{"compound": "uncovered Cu(111) compared with a SiOCH surrogate, methylated amorphous SiO2 carrying 2.8 Si-bound CH3 and 1.4 OH per nm²", "system": "initial uptake of SiH2I2 after the inhibitor aniline (100 Pa; a layer with a one-molecule gap in each cell wherever it stays), precursor at 10 Pa", "method": "transition-state theory on rev-vdW-DF2//r2SCAN+rVV10 (no better than guessing on published processes)", "remark": "this method missed its lab check on sticking probabilities; first steps on ideal surfaces, not a film's selectivity; one patch of a glass that a learned potential made; the slab may have a lower form; this approach missed its lab check on selectivity; uptake on SiOCH is rough", "log10 of the uptake rate ratio of Cu(111) to SiOCH at 250 °C": 10.0, "log10 of the uptake rate ratio of Cu(111) to SiOCH at 400 °C": 9.0, "log10 of the uptake rate ratio of Cu(111) to SiOCH at 550 °C": 8.4}